According to PBEsol, the open ledge with line direction [11-2] on the (111)-oriented surface of nickel disilicide (NiSi2) (CaF2-type, unreconstructed vicinal (597), 13.3 Å wide terraces terminated by a complete Si-Ni-Si trilayer, stoichiometric monolayer-high step, lowest-energy edge (PBEsol, midpoint of the chemical potential range), least coordinated atom Si (CN = 5)) (remark: the same calculation in r2SCAN+rVV10 missed its lab check) has a step energy per repeat unit along the edge of 1109 meV and a ledge energy per unit length of 168.0 meV/Å. At the r2SCAN+rVV10 on rescaled PBEsol geometries level, the step edge parallel to [010] between (100) terraces of molybdenum (Mo) (space group Im-3m) (vicinal model: unreconstructed (901), single-height steps, terrace width = 14.1 Å) (remark: this method missed its lab check; not converged with the slab's thickness or the k-mesh) shows a step energy per repeat unit along the edge of -6 meV and a ledge energy per unit length of -1.8 meV/Å. At the RPBE on rescaled PBEsol geometries level, the step along [001] on the (110) surface of Rh (space group Fm-3m) (unreconstructed, one layer high, from the vicinal (320) surface with terraces 6.7 Å wide) (remark: the same calculation in r2SCAN+rVV10 missed its lab check) shows a step energy per repeat unit along the edge of 235 meV and a ledge energy per unit length of 61.1 meV/Å. According to RPBE on rescaled PBEsol geometries, the open ledge with line direction [11-2] on the (111)-oriented surface of platinum (Pt) (space group Fm-3m) (vicinal model: unreconstructed (354), single-height steps, terrace width = 11.1 Å) (remark: the same calculation in r2SCAN+rVV10 missed its lab check) has a step energy per repeat unit along the edge of 491 meV and a ledge energy per unit length of 100.4 meV/Å. At the LDA on rescaled PBEsol geometries level, the step edge parallel to [011] between (100) terraces of cobalt (Co) (space group Fm-3m) (vicinal model: unreconstructed (7 -1 1), single-height steps, terrace width = 8.6 Å) (remark: the same calculation in r2SCAN+rVV10 missed its lab check) shows a step energy per repeat unit along the edge of 215 meV and a ledge energy per unit length of 88.7 meV/Å. According to LDA on rescaled PBEsol geometries, the open ledge with line direction [1-100] on the (0001)-oriented surface of titanium (Ti) (space group P6_3/mmc) (vicinal (1 1 -2 11), 8.0 Å terraces, step height 1 ML, no reconstruction, avg. of 2 alternating steps) (remark: the same calculation in r2SCAN+rVV10 missed its lab check) has a step energy per repeat unit along the edge of 517 meV and a ledge energy per unit length of 104.2 meV/Å.